Computed values

crystal & symmetry & case & method & remark & result \\
\hline
orthorhombic CaMg5Cu2 & #71 & - & GGA-PBEsol & - & electronic density of states near the Fermi level (within about 0.2 eV) 0.475 states/eV per atom \\
monoclinic Eu2CN2Cl2 & #12 & - & r²SCAN & - & E_f -1.79 eV atom⁻¹ \\
orthorhombic In3AsSSe2 & #31 & Sb-on-As substitution (Sb_As), on 1 of 4 sublattice sites & DD-r²SCANH & - & computed largest gap near EF 1.296 eV; computed gap between the highest occupied and lowest unoccupied levels 1.296 eV \\
Au4Pd3 & Immm & - & r²SCAN+SOC & - & computed E_gap 0.00 eV \\
tetragonal RuPtNi2 & #123 & Fe-on-Pt substitution (Fe_Pt), on 1 of 8 sublattice sites & r²SCAN & - & electronic density of states near the Fermi level (within about 0.4 eV) 1.151 states/eV per atom; spin polarisation of the electronic states near the Fermi level -2.82 %; total magnetization of the cell 2.95 Bohr magnetons; maximum spin magnetic moment on a single atom 3.304 Bohr magnetons \\
monoclinic LiRuO3 & #12 & - & MACE-MPA-0 (machine-learned potential) & - & isotropic shear modulus μ (Hill approximation) 31.98 GPa; modulus of elasticity (Hill average) 83.14 GPa; polycrystalline Poisson's ratio ν (Hill average) 0.300 \\
trigonal MgZnS2 & #156 & (11-20)-oriented surface, t_film = 3.9 Å & r²SCAN & - & γ_surf 0.48 J/m2 \\
orthorhombic Ba2Sr3Ca & #38 & - & HSE & - & bulk modulus B 10 GPa \\
HfSn3S6Se2 & C2/m & neutral S vacancy (next to 3 Sn), 24-atom cell & r²SCAN & - & mean radial displacement of the defect's first coordination shell (positive outward) 0.060 Å; maximum change in position of a host atom 0.761 Å \\
cubic AgAl7 & #225 & Sn-on-Al substitution (Sn_Al) (next to 2 Ag and 10 Al), on 1 of 28 sublattice sites & PET-MAD-S 1.6 (machine-learned potential) & - & substitution energy E_sub 0.81 eV \\
Ba3SrPo4 & Pm-3m & - & PBEsol+D3 & - & average volume per atom 41.8 A^3/atom \\
monoclinic TaTi2Sn2Se10 & #12 & - & r²SCAN+D3(BJ) & - & lattice constant a 6.337 Å; lattice parameter b 18.72 Å; unit cell dimension c 6.087 Å; volumetric mass density 5.997 g/cm^3; average nearest-neighbour interatomic distance 2.592 Å; conventional unit-cell parameter β 90.07 degrees \\
monoclinic Ti3WGeSi7 & #3 & neutral Ti monovacancy (V_Ti) (next to 10 Si, 2 Ti and 2 W), supercell size: 36 atoms, reference: pure elements & GGA-PBEsol & - & formation enthalpy 3.81 eV \\
tetragonal Rb2HgGeSe4 & #121 & (001)-oriented surface, t_film = 17.3 Å & GGA-PBEsol & - & computed E_gap 0.00 eV \\
orthorhombic W2TiVO8 & #44 & (010)-oriented surface, t_film = 10.1 Å & r²SCAN & - & electronic density of states near the Fermi level (within about 0.2 eV) 0.361 states/eV per atom; spin polarisation of the electronic states near the Fermi level 31.63 %; maximum spin magnetic moment on a single atom 1.698 Bohr magnetons \\
trigonal Ti3TaGa2N2 & #156 & W-on-Ti substitution (W_Ti) (site 2 of 3), on 1 of 12 sublattice sites & HSE & - & electronic density of states near the Fermi level (within about 0.4 eV) 0.336 states/eV per atom \\
monoclinic Sr4NiPd3In4 & #6 & - & r²SCAN & - & average distance between Pd and its 9 nearest neighbours 3.068 Å; average distance between Ni and its 9 nearest neighbours 3.031 Å \\
orthorhombic Y2InN & #63 & - & r²SCAN & - & computed E_gap 0.00 eV \\
tetragonal GeSiO4 & #113 & - & PBE0@PBE & - & computed direct band gap 5.861 eV \\
rhombohedral Na2ZrTeO6 & #148 & vanadium-on-Zr substitution, on 1 of 4 sublattice sites & GGA-PBEsol & - & total magnetization of the cell 0.999 Bohr magnetons; maximum spin magnetic moment on a single atom 0.913 Bohr magnetons \\
rhombohedral FeCo3 & #166 & (11-20)-oriented surface, t_film = 7.4 Å & GGA-PBEsol & - & magnetization M 1.90 Bohr magnetons per atom \\
monoclinic PbCdSn2Te4 & #10 & neutral Te-on-Pb antisite defect (Te_Pb), supercell size: 32 atoms, reference: pure elements & r²SCAN+rVV10+SOC & doubtful: it includes the strain energy of another functional's geometry & formation enthalpy 1.28 eV \\
V5Ga2Si & Fmmm & neutral Si vacancy, 32-atom cell, from the pure elements & PET-OMat-S (machine-learned potential) & - & formation enthalpy 4.28 eV \\
cubic LaAg4Sn & #216 & neutral Sn-on-Ag antisite defect (Sn_Ag), 24-site supercell & GGA-PBEsol & - & electronic density of states near the Fermi level (within about 0.4 eV) 0.500 states/eV per atom \\